Computed values

cerium iron fluoride CeFe2F8 (space group Cm, #8) / r²SCAN+U / cerium site moment 0.88 μB
TiWCr intermetallic (space group I4mm, #107) / r2SCAN / titanium site moment -0.05 μB / tungsten site moment -0.06 μB / chromium site moment 0.33 μB
BaEuMgBi2 (space group Cmc21) / r²SCAN+rVV10 / europium site moment 6.91 μB
Ti3Co20B6 (space group Fm-3m) / r2SCAN / boron site moment -0.09 μB
Hf2MnCo (space group P4/mmm) / r2SCAN / hafnium site moment -0.06 μB / manganese site moment -0.46 μB / cobalt site moment 1.17 μB
Pa2NHTe2 (space group Ibam, #72) / r2SCAN / protactinium site moment 0.69 μB / nitrogen site moment -0.06 μB / hydrogen site moment 0.04 μB / tellurium site moment -0.05 μB
YNi4Pd intermetallic (space group F-43m, #216) / r2SCAN / yttrium site moment -0.06 μB / nickel site moment 0.54 μB / palladium site moment 0.08 μB
sodium lead neptunium bromide NaPb2NpBr8 (space group P2/m, #10) / r²SCAN+rVV10 / neptunium site moment 3.76 μB